Calculated properties

ωB97M-V//ωB97X-D3(BJ) predicts that gaseous VH(NHMe)2 (name: hydridobis(methylamido)vanadium) (remark: not checked against measurements) has an adiabatic IP of 7.03 eV.

ωB97M-V//ωB97X-D3(BJ) predicts that gaseous Cr(CO)3(NH3) (name: amminetricarbonylchromium) (remark: not checked against measurements; a ground state's spin is unsure) has an adiabatic IP of 5.54 eV.

ωB97M-V//ωB97X-D3(BJ) gives gaseous YCl(NiPr2) (name: chloro(diisopropylamido)yttrium) (remark: not checked against measurements) an IE_ad (rearranged cation structure) of 5.26 eV.

r2SCAN-D4//ωB97X-D3(BJ) predicts that gaseous BMe2(NiPr2) (name: (diisopropylamino)dimethylborane) (remark: not checked against measurements) has an adiabatic IP of 7.55 eV.

PBE0-D3(BJ)//ωB97X-D3(BJ) gives gaseous AlCl2(hmds) (name: (bis(trimethylsilyl)amido)dichloroaluminium) (remark: not checked against measurements) an adiabatic IP of 8.28 eV, an adiabatic electron affinity EA_ad of 0.90 eV and a vertical photodetachment energy of the anion of 2.35 eV.

B2GP-PLYP-D3(BJ)//ωB97X-D3(BJ) predicts that gaseous IrO4 (name: iridium tetroxide) (remark: not checked against measurements; this method's vertical and adiabatic electronic energies are in an impossible order, so at least one is poor) has an adiabatic IP of 9.37 eV, an adiabatic electron affinity EA_ad of 2.89 eV and a vertical photodetachment energy of the anion of 2.73 eV.

ωB97M-V//ωB97X-D3(BJ) predicts that gaseous SbCl2(OMe2) (name: dichloro(dimethyl ether)antimony) (remark: not checked against measurements) has an adiabatic IP of 6.68 eV.

PBE0-D3(BJ)//ωB97X-D3(BJ) predicts that gaseous CdF2 (name: cadmium difluoride) (remark: not checked against measurements; this method's vertical and adiabatic electronic energies are in an impossible order, so at least one is poor) has an adiabatic IP of 12.79 eV.

ωB97M-V//ωB97X-D3(BJ) gives gaseous BMe(acac) (name: (acetylacetonato)(methyl)boron) (remark: not checked against measurements) an adiabatic IP of 5.76 eV.

ωB97M-V//ωB97X-D3(BJ) predicts that gaseous Se(NHMe)(NEtMe) (name: (ethylmethylamido)(methylamido)selenium) (remark: not checked against measurements; the ion is at best metastable) has an adiabatic IP of 7.22 eV, an adiabatic electron affinity for forming the anion as weakly bound fragments of -0.13 eV and a VDE of the anion (dissociated into weakly bound fragments) of 2.15 eV.

r2SCAN-D4//ωB97X-D3(BJ) gives gaseous NiCp(allyl) (name: (allyl)(cyclopentadienyl)nickel) (remark: not checked against measurements; this method's vertical and adiabatic electronic energies are in an impossible order, so at least one is poor) an IE_ad (rearranged cation structure) of 7.34 eV.

ωB97M-V//ωB97X-D3(BJ) predicts that gaseous PH2(NiPr2) (name: (diisopropylamino)phosphine) (remark: not checked against measurements; the ion is at best metastable) has an adiabatic IP of 7.46 eV.

ωB97M-V//ωB97X-D3(BJ) predicts that gaseous Fe(CO)2(PF3) (name: dicarbonyl(trifluorophosphine)iron) (remark: not checked against measurements; a ground state's spin is unsure) has an adiabatic IP of 6.64 eV.

CCSD(T)//ωB97X-D3(BJ) gives gaseous SeCl(NHtBu) (name: (tert-butylamido)chloroselenium) (remark: not checked against measurements; the ion is at best metastable) an adiabatic IP of 8.17 eV.

CCSD(T)//ωB97X-D3(BJ) predicts that gaseous Mo(CO)(PMe3) (name: carbonyl(trimethylphosphine)molybdenum) (remark: not checked against measurements; a large triples correction) has an adiabatic IP of 5.53 eV.

ωB97M-V//ωB97X-D3(BJ) gives gaseous Cr(O)Et2 (name: diethyloxochromium) (remark: not checked against measurements) an IE_ad (rearranged cation structure) of 7.27 eV.